Simulation summary

At the mBJ level, KH2PO3Se (Cm, No. 8) (+1.2% shear strain between [100] and [010]) shows an average electron effective mass of 0.87 m_0.